Computed values

| Compound | Symmetry | Theory | a-axis lattice constant [Å] | Lattice parameter b [Å] | Unit cell dimension c [Å] | Density ρ [g/cm³] | Mean nearest-neighbor separation [Å] | Minimum distance from P to its nearest neighbors [Å] |
|---|---|---|---|---|---|---|---|---|
| ordered In0.4Al0.6P | #44 | PBEsol | 3.977 | 19.92 | 5.620 | 3.471 | 2.395 | 2.355 |